First-principles data

With r2SCAN with HSE06 band edges, we obtain for La on Ba's site in BaCu6Ge2S8 (space group Pbcm) (in the growth that favours it most) (remark: further charges may be stable) an E_form (EF at midgap) of 0.87 eV.
Calculations on Tb on Cd's site in Cu4CdZnSn2S8 (space group P-42m) (in the growth that favours it most) with r2SCAN with HSE06 band edges yield an E_form (EF at midgap) of 1.14 eV.
Calculations on interstitial H in stannite Ag2CdGeSe4 (space group I-42m) (in the growth that favours it most) with r2SCAN+rVV10 with HSE06 band edges yield an E_form (EF at midgap) of 1.21 eV.
Calculations on Bi on Ga's site in wurtzite GaN (space group P63mc) (in the growth that favours it most) with r2SCAN with HSE06 band edges (remark: further charges may be stable) yield an E_form (EF at midgap) of 4.51 eV.
Calculations on H in an interstitial position (H_i) in 15R-ZnS (space group R3m) (growth conditions giving the lowest defect formation energy) with r2SCAN with HSE06 band edges yield an E_form (EF at midgap) of 2.16 eV.
Calculations on an Ag-site vacancy (V_Ag) in AgBSe2 (space group I-42d) (growth conditions giving the lowest defect formation energy) with r2SCAN with HSE06 band edges yield an E_form (EF at midgap) of -0.75 eV.
With r2SCAN with HSE06 band edges, we obtain for Be on B's site in Na2BeB2O5 (space group C2/c) (in the growth that favours it most) (remark: further charges may be stable) an E_form (EF at midgap) of 0.83 eV.
With r2SCAN+rVV10 with HSE06 band edges, we obtain for substitutional vanadium on the Zn site in ZnCdSe2 (space group Cm) (Wyckoff position 2a at (0.49, 0, 0.48), chemical potentials most favourable to the defect) an E_form (EF at midgap) of 0.80 eV.